| crystal | space group | case | functional | remark | result | measured |
|---|---|---|---|---|---|---|
| ordered Al0.25Ga0.75P | #215 | - | PET-MAD-S 1.6 (machine-learned potential) | - | shear modulus (Hill average) 48.82 GPa; Young's modulus (Hill average) 121.4 GPa; highest zone-centre vibration of the computed cell 423.5 cm⁻¹; energy of mixing from GaP and AlP in the F-43m structure 1.391 meV/atom; Poisson's ratio (Hill average) 0.243; Vickers hardness (empirical estimate) 7.371 GPa | - |
| LiSbO2 | #99 | two-dimensional structure, 3-layer | LDA | doubtful | ionization energy 4.45 eV | - |
| TaNbO5 | #10 | substitutional P impurity at the O site (P_O) (site 2 of 6), 1 of 20 replaced | PBEsol | - | net spin moment of the cell 1 μB; largest spin moment on one atom 0.415 μB | - |
| zinc-blende GaAs | F-43m | (110) surface, 10.2 Å film | MS2 | - | ionization energy 5.13 eV | ionisation energy 5.4 eV (single crystal, (110) face, cleaved surface, photoelectric yield spectra) |
| MoTe2 | - | substitutional As impurity at the Te site (As_Te) in a sheet, doped with 12.5% arsenic | HSE06 | doubtful | electron affinity 4.78 eV | - |
| ScInAl2O6 | #146 | - | PW91 | - | volume 10.3 Å³/atom | - |
| ordered Na0.25Li0.75H | #221 | neutral missing Li atom (v_Li), 32-atom supercell, referenced to the pure elements | PET-OMat-S (machine-learned potential) | - | defect formation energy 2.00 eV | - |
| Mo6IrPt | #200 | substitutional Ag impurity at the Pt site (Ag_Pt), 1 of 4 replaced | PBE | - | lattice constant a 5.004 Å; mean distance from the doped site to its 12 nearest neighbours 2.811 Å; change in volume per atom 0.251 % | - |
| MoSi3C4(11-20) slab | #156 | 6.2 Å thick | WC | doubtful: it includes the strain energy of another functional's geometry | surface energy 2.56 J/m2 | - |
| Tl2Te5 | I4/m | - | SCAN | - | volume 35.7 Å³/atom | - |
| 3C-Ag(001) slab | - | 8.1 Å thick | SCC-DFTB (tight binding) | - | density of states within about 0.2 eV of the Fermi level 0.279 states/eV per atom | - |
| SrNi2Ge2(101) slab | #139 | 7.7 Å thick | r2SCAN+rVV10 | - | density of states within about 0.2 eV of the Fermi level 0.583 states/eV per atom | - |